First-principles data

With PBEsol on r²SCAN geometries, we obtain for dissolved Na in Ta2C (P-3m1) (rich limits set by the pure elements or spontaneous vacancies, ignoring other compounds) (remark: not checked against measurements) an equilibrium interstitial diffusion activation energy Q in the Ta-rich limit, measured from its lowest-energy site of 5.36 eV and an equilibrium interstitial diffusion activation energy Q in the C-rich limit, measured from its lowest-energy site of 6.36 eV.
Calculations on IrF<sub>6</sub>(a) → IrF<sub>5</sub>(a) + F(a) on the Ir(211) surface with a preadsorbed aluminum density of 3.7 atoms/nm² (surface cell area 1.09 nm²) with r²SCAN+rVV10//rev-vdW-DF2 (remark: the same calculation in rev-vdW-DF2 missed its lab check on clean surfaces' barriers; the surface itself rearranges; it may split as it lands) yield an intrinsic activation energy of the surface step, from the adsorbed reactant of 0.05 eV.
Calculations on interstitial Cl (Cl<sub>i</sub>) in rhodium monosilicide (RhSi) (Pnma, No. 62) (alternative low-energy site, Cl kicks out a host Si atom and occupies its site, coordinated by 6 Rh and 1 Si, 0.48 Å from the nearest ideal Si position, with host Si displaced off-lattice) with r2SCAN meta-GGA yield a minimum Cl-Rh distance of 2.26 Å and a minimum Cl-Si distance of 2.73 Å.
With PBEsol ΔSCF on r²SCAN geometries, we obtain for an O atom (bonded to 3 Zr at 2.14 to 2.18 Å; 2.4 Å from the defect's centre; 3.9 Å into the amorphous ZrO2 from the electrode's outer plane) at an O vacancy (1.9 Å into the amorphous ZrO2 from the electrode's outer plane) in a stack of amorphous ZrO<sub>2</sub> film with TiN(001) top and bottom electrodes and 5.2 × 10¹⁴ cm⁻² of extra oxygen (remark: atoms' shifts narrowly missed their lab check; one small model of the interface; a lower structure may be missing) a ΔE<sub>B</sub>(O 1s) relative to the same atom in the defect-free system of 0.13 eV, an O 1s ΔBE, initial-state part (with defect minus without, same atom) of 0.29 eV and a ΔE<sub>B</sub>^final(O 1s), screening term only, vs. the same atom without the defect of -0.16 eV.
With PBEsol on HSE06 geometries, we obtain for the C–K complex (C<sub>O</sub>–K<sub>i</sub>) in α-quartz silicon(IV) oxide (charge +1, spin 1, about C1 symmetry, nucleus: K with 6 O at 2.43 to 2.85 Å and 1 C at 2.75 Å, part of the defect, 2.75 Å from the atom with the most spin) (remark: the isotropic part lacks core polarization) an isotropic ³⁹K hyperfine coupling a of 6.30 MHz and an anisotropic ³⁹K hyperfine constant b (A∥ = a + 2b) of 1.10 MHz.
Calculations on interstitial N (N<sub>i</sub>) in corundum (aluminum(III) oxide) (q = +3, w/o free-carrier scattering, directional avg.) with HSE06 (partly with r²SCAN force constants) + T-matrix and Boltzmann transport (remark: the same calculation in r2SCAN missed its lab check on dopants that give free carriers; the defect's scattering is probably a little low) yield a κ<sub>L</sub> at 300 K with 1 × 10¹⁷ defects/cm³ of 37.3 W/(m K), a lattice thermal conductivity at 300 K for a defect concentration of 1 × 10¹⁸ cm⁻³ of 37.1 W/(m K), a κ<sub>L</sub> at 300 K with 1 × 10¹⁹ defects/cm³ of 35.5 W/(m K), a phonon thermal conductivity at 300 K and a defect density of 1 × 10²⁰ cm⁻³ of 26.8 W/(m K) and a lattice thermal conductivity (LTC) with 1 × 10^21 defects/cm^3 at T = 300 K of 13.5 W/(m K).
With HSE06 on r²SCAN geometries, we obtain for an In atom (bonded to 5 O; to 6 O without the defect; 2.88 Å from the defect) at an O vacancy (charge 0; the missing O was bonded to 3 In and 1 Zn; nearest metals Zn at 1.6 Å, In at 2.0 Å, In at 2.0 Å, In at 2.9 Å and In at 3.1 Å) in amorphous indium-zinc oxide (1:1 In:Zn) (remark: such values missed their lab check, which had only other elements; a learned potential made the glass) a QCC C_Q for In-115 of 146 MHz.
Calculations on a Ga atom (bonded to 5 O; 3.63 Å from the defect) at an O vacancy holding one H (charge -1; as H on metal; the missing O was bonded to 2 In and 1 Ga; nearest metals Ga at 1.6 Å, In at 1.9 Å, In at 2.4 Å, In at 3.1 Å and Ga at 3.1 Å) in amorphous indium-gallium oxide (2:1 In:Ga) with r2SCAN meta-GGA (remark: not checked against measurements; a learned potential made the glass; metals trap two of the electrons, and in HSE06 such forms are almost never as stable as charge +1; without the cell's charged background, about 0.2 eV higher per unit of positive charge; with the core hole its sign may differ) yield a Ga 1s binding energy shift without final-state effects, relative to the Ga average in the defect-free film of -0.22 eV and an initial-state Ga 1s core-level shift (CLS) from the same atom's binding energy in the pristine structure of -0.12 eV.
With r2SCAN meta-GGA, we obtain for La on Ta's site in amorphous Cu50Ta50 (mean over sites) (remark: not checked against measurements; a learned potential made the glass; only 2 sites gave a value) a substitutional energy with respect to bulk lanthanum and bulk tantalum of 1.87 eV.
With r²SCAN molecular dynamics, we obtain for one impact of a neutral 25 eV Kr atom on pristine ruthenium (0001) surface (normal incidence, impact line 0.77 Å from a top Ru atom and 1.30 Å from another Ru atom 2.0 Å below the top, slab at 0 K) (remark: not checked against measurements; one trajectory, not a mean) a substrate broken-bond count (final state) of 0.00.
Calculations on Sc migration by the vacancy mechanism in NbSi2 (P6222) (on Nb's site, paired with a vacancy of Nb) with RPBE on r²SCAN geometries (remark: not checked against measurements; an upper bound; activation energies built on it missed their lab check) yield a migration energy along [001] of 4.66 eV, an E<sub>m</sub> (3D), upper bound of 4.73 eV and an energy of the highest solute–vacancy exchange transition state above the lowest-energy solute–vacancy pair of 4.66 eV.
With r²SCAN+rVV10//rev-vdW-DF2, we obtain for the reaction CH3CH(CH3)OH* → CH3CH(CH2)OH* + H* on Rh(111) precovered with 1.9 (Cp) per nm² (1.57 nm² cell) (remark: the same calculation in rev-vdW-DF2 missed its lab check on clean surfaces' barriers; any barrier to entering the layer is left out; the slab's lower magnetic state isn't used) an apparent activation energy relative to the gas-phase reactant of -0.21 eV.
Calculations on a shorted PbTiO<sub>3</sub>-based FeCAP (P4mm phase, (001) orientation) with Ag(001) electrodes (16 cation planes thick, ending in TiO2 below and PbO above, fcc Ag strained to fit the film, abrupt single-domain model, polarized toward the top interface, reached by spontaneous reversal from the opposite polarity, at the interface that the polarization points toward) with r²SCAN+rVV10 (remark: not checked against measurements; the electrode is strained by up to 5.0%; the film reconstructed here) yield an interface distance d from the film's terminal cations to the electrode's first atomic layer of 2.69 Å, a buckling of the first electrode layer of 0.26 Å, a net Bader charge on the half of the electrode adjacent to the interface of -1.05 e/nm², a Bader atomic charge averaged over the film's outermost O atoms of -1.18 e and a z(outermost O) − z(outermost cations) in the film (z pointing outward) of -0.36 Å.
With HSE06 ΔSCF, we obtain for an Al atom (bonded to 3 O at 1.74 to 1.89 Å and 1 Al at 2.67 Å; 1.4 Å from the defect's centre; at the interface) at an O vacancy (charge 0; 0.5 Å into the amorphous Al2O3 from the interface) in a stack of amorphous Al<sub>2</sub>O<sub>3</sub> film on amorphous SiO<sub>2</sub> (remark: atoms' shifts narrowly missed their lab check; one small model of the interface; the frozen core made Al's shifts 12% off in test molecules) a ΔBE(Al 2p) vs. the interior mean of defect-free amorphous Al<sub>2</sub>O<sub>3</sub> of -0.52 eV.
Calculations on a Mo atom (in ClMoO2; bonded to 2 O and Cl, and to 3 Au of the surface) of the adsorbed product of the step MoO2Cl2 → MoO2Cl* + Cl* on bare Au(111) (coverage 0.86 per nm²) with r²SCAN on r²SCAN+rVV10 geometries (remark: the real surface's full reconstruction is left out; the product may have lower forms) yield a Mo Bader charge (ground state) of 2.19 e, a Bader charge on Mo in the core-hole state, including the charge of the hole of 1.74 e and a Bader electron gain ΔN of the adsorbate in response to core ionization (overestimates the transferred charge) of 1.15.
With RPBE//rev-vdW-DF2, we obtain for the reaction RuCp2* → Ru(Cp)* + (Cp)* on Al-terminated RuAl(100) precovered with 14.9 Al per nm² (1.61 nm² cell) (remark: the layer is metastable; DFT didn't follow the whole path; the reactant is unbound in this method, so this means little) an intrinsic activation energy of the surface step, from the adsorbed reactant of 0.08 eV.